- trigonal TaMoN₂(112̄0) surface (space group P3m1, No. 156): r2SCAN work function 4.58 eV
- trigonal Zr₁₂Ta₅C₁₆O₂ (space group P3̄m1, No. 164): r2SCAN mean atomic volume 12.4 A^3/atom
- tetragonal Cs₂AuH₂(001) surface (space group P4/mnc, No. 128): r²SCAN+rVV10 γ_surf 0.13 J/m^2
- Cr3Al2C (space group P4132): HSE06 computed bandgap 0.00 eV
- Hf2TiMoC4 (space group P2/m), (111) surface, slab: large: r2SCAN H adsorption energy (r2SCAN) -0.17 eV, S adsorption energy (r2SCAN) -1.23 eV, E_ads(H) − E_ads(S) (r2SCAN) 1.06 eV
- CsNi3B3 (space group Cmcm): r2SCAN mean atomic volume 19.7 A^3/atom
- tetragonal Tm₂CuAl(110) surface (space group P4/mmm, No. 123): r2SCAN work function 3.58 eV
- Lu2Hf2O7 (space group Ama2): HSE06 mean atomic volume 12.6 A^3/atom
- tetragonal Re₉Al₈Si₁₀ (space group I4mm, No. 107): r2SCAN D_calc 9.98 g/cc, formation energy ΔEcp relative to the most competing phases 29 meV per atom, cohesion energy 5.79 eV per atom, density of states at the Fermi energy 0.14 per eV per atom
- MnAs4O7 (space group P1): r²SCAN+U ΔEf -1.49 eV per atom
- monoclinic Hf₅O₂ (space group C2/c, No. 15): r2SCAN H adsorption energy (r2SCAN) -1.18 eV
- trigonal nickel gallium sulfide (space group P3̄m1, No. 164): r²SCAN+rVV10 magnetization M 0.00 μB/atom